Simulation summary

## bare InP(111)A-(2×2), reaction H2S(g) → SH* + H* (dissociative adsorption; SH goes to the In atom and H to the P atom) at two bonded surface atoms (bare In and bare P), surface cell area 1.80 nm²
r2SCAN+rVV10 results
Bader charge on the reacting In atom in the transition state: 0.96 e
Bader charge on the reacting P atom in the transition state: -0.74 e
Bader charge on the reacting S atom in the transition state: -0.34 e
Bader charge on the reacting H atom in the transition state: 0.12 e